Formula	Case	Theory	Remark	Result
pristine W(110)	ordered monolayer of the amine C10H6F17N (R-NH2 → RNH2*, R = 1H,1H,2H,2H-perfluorodecyl)	optB88-vdW on rev-vdW-DF2 geometries	not checked against measurements; a small difference, which magnifies errors	differential reaction energy per molecule from 2.36 to 2.83 molecules/nm² (negative = favorable) -3.0 eV; differential reaction energy per molecule from 2.83 to 3.54 molecules/nm² (negative = favorable) -1.8 eV
bare Mo(110) surface	inhibitor layer of benzoic acid (bound by PhCOOH → C7H5O2* + ½ H2), 1.54 nm² cell	optB88-vdW//r2SCAN+rVV10	r2SCAN+rVV10 missed its lab check on layers' densities and losses	reaction energy per additional molecule on increasing the coverage from 0 to 0.7 nm⁻² -4.21 eV; reaction energy per additional molecule on increasing the coverage from 0.7 to 1.3 nm⁻² -3.97 eV; reaction energy per additional molecule on increasing the coverage from 1.3 to 2 nm⁻² -4.16 eV; reaction energy per additional molecule on increasing the coverage from 2 to 2.6 nm⁻² -1.78 eV
bare Cu(111)	ordered monolayer of the phosphonic acid C4H11O3P (R-PO(OH)2 → RPO3* + H2, R = butyl)	r2SCAN+rVV10 on rev-vdW-DF2 geometries	not checked against measurements; a small difference, which magnifies errors; at one density or more, includes a rearrangement of the surface; at one density or more, without spin, though the layer may be magnetic	differential reaction energy per molecule from 4.55 to 5.21 molecules/nm² (negative = favorable) 2.1 eV
pristine Au(111)	ordered monolayer of the thiol C12H10S (R-SH → RS* + ½ H2, R = biphenyl-4-yl)	BEEF-vdW on rev-vdW-DF2 geometries	not checked against measurements; without the metal adatoms that real thiolates bind; without the herringbone reconstruction; a small difference, which magnifies errors	differential reaction energy per molecule from 3.43 to 3.92 molecules/nm² (negative = favorable) 0.4 eV; differential reaction energy per molecule from 3.92 to 4.58 molecules/nm² (negative = favorable) 0.6 eV
adsorbate-free α-Al2O3(0001)	ordered monolayer of C6H6O (R-OH → RO* + H*, R = phenyl, H* on a surface anion)	r2SCAN+rVV10 on rev-vdW-DF2 geometries	not checked against measurements; a small difference, which magnifies errors	differential reaction energy per molecule from 2.56 to 3.41 molecules/nm² (negative = favorable) -2.4 eV; differential reaction energy per molecule from 3.41 to 5.11 molecules/nm² (negative = favorable) -1.5 eV
TiN (100), bare	inhibitor layer of acetic acid (bound by AcOH → C2H3O2* + ½ H2), 1.78 nm² cell	RPBE//r2SCAN+rVV10	r2SCAN+rVV10 missed its lab check on layers' densities and losses	reaction energy per additional molecule on increasing the coverage from 0 to 0.6 nm⁻² -1.50 eV; reaction energy per additional molecule on increasing the coverage from 0.6 to 1.1 nm⁻² -1.46 eV; reaction energy per additional molecule on increasing the coverage from 1.1 to 1.7 nm⁻² -1.40 eV; reaction energy per additional molecule on increasing the coverage from 1.7 to 2.2 nm⁻² -1.40 eV; reaction energy per additional molecule on increasing the coverage from 2.2 to 3.4 nm⁻² -1.31 eV; reaction energy per additional molecule on increasing the coverage from 3.4 to 3.9 nm⁻² -1.36 eV
unmodified Cu2O (111) surface	ordered monolayer of the thiol C11H25NS (R-SH → RS* + H*, R = 11-aminoundecyl, H* on a surface anion)	optB88-vdW on rev-vdW-DF2 geometries	not checked against measurements; a non-stoichiometric surface may be more stable; a small difference, which magnifies errors; at one density or more, the molecules pull a cation off the surface, and may etch it; at one density or more, includes a rearrangement of the surface	differential reaction energy per molecule from 3.23 to 4.84 molecules/nm² (negative = favorable) -3.2 eV
amorphous SiO2 surface with an OH density of 4.1 nm⁻²	inhibitor layer of CF3COOH (bound by CF3COOH + OH* → C2O2F3* + H2O), 1.45 nm² cell	r2SCAN+rVV10	this method missed its lab check on layers' densities and losses; one patch of a glass that a learned potential made; the slab has a lower form	reaction energy per additional molecule on increasing the coverage from 0 to 0.7 nm⁻² -0.07 eV; reaction energy per additional molecule on increasing the coverage from 0.7 to 1.4 nm⁻² 0.23 eV; reaction energy per additional molecule on increasing the coverage from 1.4 to 2.1 nm⁻² 0.10 eV; reaction energy per additional molecule on increasing the coverage from 2.1 to 2.8 nm⁻² 0.03 eV; reaction energy per additional molecule on increasing the coverage from 2.8 to 3.4 nm⁻² 0.25 eV; reaction energy per additional molecule on increasing the coverage from 3.4 to 4.1 nm⁻² 0.79 eV
amorphous Ta2O5 surface with an OH density of 4.7 nm⁻²	inhibitor layer of bis(dimethylamino)dimethylsilane (bound by SiMe2(NMe2)2 + H* → SiC4H12N* + C2H7N), 1.27 nm² cell	rev-vdW-DF2//r2SCAN+rVV10	r2SCAN+rVV10 missed its lab check on layers' densities and losses; one patch of a glass that a learned potential made; the slab has a lower form	reaction energy per additional molecule on increasing the coverage from 0 to 0.8 nm⁻² -1.59 eV; reaction energy per additional molecule on increasing the coverage from 0.8 to 1.6 nm⁻² -1.40 eV; reaction energy per additional molecule on increasing the coverage from 1.6 to 2.4 nm⁻² -0.87 eV; reaction energy per additional molecule on increasing the coverage from 2.4 to 3.1 nm⁻² -0.65 eV; reaction energy per additional molecule on increasing the coverage from 3.1 to 3.9 nm⁻² 0.81 eV
bare Ru(0001) surface	inhibitor layer of diethyl sulfide (bound by Et2S → C2H5S* + C2H5*), 1.57 nm² cell	optB88-vdW//r2SCAN+rVV10	r2SCAN+rVV10 missed its lab check on layers' densities and losses; this form may be reached only by further steps	reaction energy per additional molecule on increasing the coverage from 0 to 0.6 nm⁻² -2.78 eV; reaction energy per additional molecule on increasing the coverage from 0.6 to 1.3 nm⁻² -2.52 eV; reaction energy per additional molecule on increasing the coverage from 1.3 to 1.9 nm⁻² -2.48 eV; reaction energy per additional molecule on increasing the coverage from 1.9 to 2.5 nm⁻² -2.15 eV; reaction energy per additional molecule on increasing the coverage from 2.5 to 3.2 nm⁻² -1.32 eV
bare anatase TiO2(101) slab	ordered monolayer of the carboxylic acid C3H6O2 (R-COOH → RCOO* + H*, R = ethyl, H* on a surface anion)	r2SCAN+rVV10 on rev-vdW-DF2 geometries	not checked against measurements; a small difference, which magnifies errors; at one density or more, protons moved, so the layer isn't quite the equation's product	differential reaction energy per molecule from 3.45 to 5.17 molecules/nm² (negative = favorable) -1.2 eV
H-terminated Si(111) (one H per surface Si atom)	ordered monolayer of the alkene C14H12 (Si-H* + R-CH=CH2 → Si-CH2CH2R*, R = biphenyl-4-yl)	optB88-vdW on rev-vdW-DF2 geometries	not checked against measurements; a small difference, which magnifies errors	differential reaction energy per molecule from 3.13 to 3.91 molecules/nm² (negative = favorable) -3.0 eV; differential reaction energy per molecule from 3.91 to 5.21 molecules/nm² (negative = favorable) -0.9 eV
pristine Co(0001)	ordered monolayer of the phosphonic acid C12H27O3P (R-PO(OH)2 → RPO3H* + ½ H2, R = dodecyl)	rev-vdW-DF2	not checked against measurements; a small difference, which magnifies errors	differential reaction energy per molecule from 3.17 to 3.81 molecules/nm² (negative = favorable) -2.3 eV; differential reaction energy per molecule from 3.81 to 4.76 molecules/nm² (negative = favorable) -2.5 eV
(0001) face of beta-Si3N4 covered with 6.0 OH and 6.0 NH per nm²	ordered monolayer of the silanetriol C6H8O3Si (O-H* + R-Si(OH)3 → O-Si(OH)2R* + H2O, R = phenyl)	BEEF-vdW on rev-vdW-DF2 geometries	not checked against measurements; the silanes aren't cross-linked; a small difference, which magnifies errors	differential reaction energy per molecule from 2.00 to 4.00 molecules/nm² (negative = favorable) 0.1 eV
amorphous HfO2 surface with an OH density of 6.7 nm⁻²	inhibitor layer of butylphosphonic acid (bound by BuPO3H2 + OH* → PC4H10O3* + H2O), 1.19 nm² cell	HSE06-D3(BJ)//r2SCAN+rVV10	r2SCAN+rVV10 missed its lab check on layers' densities and losses; one patch of a glass that a learned potential made; sensitive to the site; some protons have moved	reaction energy per additional molecule on increasing the coverage from 0 to 0.8 nm⁻² -2.25 eV; reaction energy per additional molecule on increasing the coverage from 0.8 to 1.7 nm⁻² -2.17 eV; reaction energy per additional molecule on increasing the coverage from 1.7 to 2.5 nm⁻² -2.02 eV; reaction energy per additional molecule on increasing the coverage from 2.5 to 3.3 nm⁻² -1.35 eV; reaction energy per additional molecule on increasing the coverage from 3.3 to 4.2 nm⁻² -1.06 eV
bare rutile SnO2(110)	ordered monolayer of the thiol C8H18S (R-SH → RS* + H*, R = octyl, H* on a surface anion)	BEEF-vdW on rev-vdW-DF2 geometries	not checked against measurements; sensitive to the slab's thickness; a small difference, which magnifies errors; at one density or more, the slab's gap closes, so charge may pass between its sides	differential reaction energy per molecule from 3.11 to 4.66 molecules/nm² (negative = favorable) -0.2 eV